crystal, space group, case, functional, remark, result
"amorphous multicomponent oxide with In, Ga and Zn cations in a mole ratio of 1:1:4", -, "O atom (bonded to 1 In, 1 Ga and 1 Zn at 1.85 to 1.99 Å), melt-quench model no. 3, without defects", LAK on r2SCAN geometries, such values missed their lab check; a learned potential made the glass, C_Q(¹⁷O) 4.97 MHz
"amorphous multicomponent oxide with In, Ga and Zn cations in a mole ratio of 1:3:2", -, "O atom (bonded to 3 Ga; 3.75 Å from the defect) at an O vacancy holding two H (charge 0; as two H on metals; the missing O was bonded to 2 Ga and 1 Zn; nearest metals Ga at 1.7 Å, Zn at 2.0 Å, Ga at 2.0 Å, Ga at 3.1 Å and In at 3.4 Å)", LAK on r2SCAN geometries, such values missed their lab check; a learned potential made the glass, C_Q(¹⁷O) 6.08 MHz
reaction HBr + Ga(OH)2(OGa(OH)2(H2O))(H2O) → GaBr(OH)2(H2O) + Ga(OH)3(H2O) in water, -, "1 mol dm⁻³ in pure water, undissociated forms, no explicit solvent", r2SCAN-D4/SMD//B3LYP-D4, checked against only a few measurements, ΔG of reaction (25 °C) -28.6 kJ/mol
rocksalt-structured AlN with 16.7% of its cation sites taken by Zn and 16.7% by Hf, -, "cell and ions relaxed to zero stress, single Al32Zn8Hf8N48 SQS cell", r2SCAN+rVV10, -, average AIM (Bader) charge of Al 2.53 e; average AIM (Bader) charge of Hf 2.40 e; average AIM (Bader) charge of Zn 1.18 e; average AIM (Bader) charge of N -2.28 e
"TiN(111) having a complete layer of O at the next N positions with H on one O in three, as against amorphous SiO2 with 4.1 OH/nm²", -, "initial uptake of WF6 with no inhibitor, precursor partial pressure 10 Pa", transition-state theory on optB88-vdW//r2SCAN+rVV10 (no better than guessing on published processes), "r2SCAN+rVV10 missed its lab check on sticking probabilities; first steps on ideal surfaces, not a film's selectivity; one patch of a glass that a learned potential made; the slab has a lower form; this approach missed its lab check on selectivity", "orders of magnitude in uptake-rate ratio, oxidized TiN over SiO2, at 250 °C 3.7; orders of magnitude in uptake-rate ratio, oxidized TiN over SiO2, at 400 °C 3.1; orders of magnitude in uptake-rate ratio, oxidized TiN over SiO2, at 550 °C 2.8"
amorphous InGaO_x (In/Ga = 1/1), -, "Ga atom (with a share of the trapped electrons; neighbours O at 1.86, 1.88 and 1.89 Å; nearest metal Ga at 2.45 Å; 1.58 Å from the defect) at an O vacancy (charge 0; the missing O was bonded to 1 In and 2 Ga; nearest metals Ga at 1.4 Å, Ga at 1.6 Å, In at 2.6 Å, In at 3.8 Å and In at 3.9 Å)", r2SCAN, "such values missed their lab check; a learned potential made the glass; the sign means little, as η is near 1", ⁷¹Ga QCC (C_Q) 20.6 MHz; quadrupole asymmetry parameter η 0.86
the gas-phase dissociative ionization e⁻ + SiHMeCl → SiHCl + CH3⁺ + 2 e⁻, -, -, ωB97M-V//ωB97X-D3(BJ), not checked against measurements, 0 K thermochemical limit for the reaction 12.08 eV
"germanium (100) surface, initially bare with p(2×2) buckled dimers, with 3.1 × 10¹⁴ Cl atoms/cm² adsorbed", -, "reaction HCl(g) → Cl(surface) + 1/2 H2(g), periodic surface cell, 1.28 nm² in area", rev-vdW-DF2//r2SCAN+rVV10, r2SCAN+rVV10 missed its lab check on metals, average ΔE of reaction over the coverage range from zero to the present coverage -1.14 eV
SiMe3(NMe2) adsorbed on a free monolayer of WSe2, -, "adsorbed as the whole molecule, 0.66 per square nanometre", ωB97M-V//r2SCAN+rVV10, not checked against measurements, adsorbate binding energy E_b (more negative = stronger binding) -0.66 eV
orthorhombic BPd2, #58, "monocrystalline with (001) top facet, current flow in the plane of that facet and normal to [100], zero surface specularity", r2SCAN + a Boltzmann size-effect model, not checked against measurements; its bulk resistivity comes from a calculation that missed its lab check, "line resistivity at 295 K (5 nm CD, aspect ratio 1) 23.9 μΩ cm; line resistivity at 295 K (10 nm CD, aspect ratio 1) 16.0 μΩ cm; line resistivity at 295 K (20 nm CD, aspect ratio 1) 11.9 μΩ cm"
amorphous SiO2 with 4.1 OH per nm², -, "MoOCl4 adsorbed on a full inhibitor layer of trimethoxy(propyl)silane (bound by Si(nPr)(OMe)3 + H* → SiC5H13O2* + CH4O; 2.8 per nm²), less one molecule per cell,, 1.45 nm² cell", optB88-vdW//r2SCAN+rVV10, not checked against measurements; one patch of a glass that a learned potential made; the slab has a lower form, E_ads of the molecule (negative = bound) -1.23 eV
gas-phase addition pathway from MoO2Br2 + H2 to MoH(O)(OH)Br2, -, -, ωB97X-D3(BJ), -, "H···H separation in the product (cleaved bond) 3.65 Å; Mayer bond order of the broken H–H bond in the product 0.00; r_Mo–H (new bond, product geometry) 1.66 Å; Mayer bond order (MBO) of the newly formed Mo–H bond in the product 0.89; r_H–O (new bond, product geometry) 0.97 Å; Mayer bond order (MBO) of the newly formed H–O bond in the product 0.94"